* WRu2 intermetallic (space group P-3m1, No. 164): r²SCAN (remark: without LO-TO splitting) highest zone-center phonon 219 cm-1
* In5PAs2Sb2 (space group Imm2): MACE-MPA-0+D3(BJ) (machine-learned potential) (remark: without LO-TO splitting) highest zone-center phonon 315 cm-1